formula  case  theory  remark  log10 of the forward rate coefficient in s⁻¹ at 200 °C  log10 of the forward rate coefficient in s⁻¹ at 300 °C  log10 of the forward rate coefficient in s⁻¹ at 400 °C
the reaction Rh(C2H4)2(acac)* → Rh(CH3C(O)CHC(CH2)O)(C2H4)2* + H* on Rh(111) precovered with 5.7 NH per nm²  1.57 nm² cell, acac: acetylacetonate  harmonic transition-state theory on optB88-vdW//rev-vdW-DF2  the same calculation in rev-vdW-DF2 missed its lab check on clean surfaces' barriers; the barrier may be far too high, as the path may not begin at the reactant's lowest pose; may be too fast, as any rise to the separated fragments isn't counted  -2.7  -0.4  1.3